Calculated properties

compound & system & functional & remark & gallium-71 quadrupolar coupling C_Q [MHz] \\
\hline
a-InGaZnO4 model prepared by cooling at 3 K/ps & Ga atom (bonded to 4 O; 3.54 Å from the defect) at an O vacancy holding one H (charge +1; as H on metal; the missing O was bonded to 1 In, 1 Ga and 2 Zn; nearest metals Ga at 1.9 Å, Zn at 2.1 Å, Zn at 2.5 Å, In at 2.6 Å and Ga at 3.5 Å) & LAK on r2SCAN geometries & such values missed their lab check; a learned potential made the glass & 11.1 \\